MgHg$_{2}$S$_{3}$ [No. 36]
functional: GGA-PBEsol
V/N: 24 Å^3/atom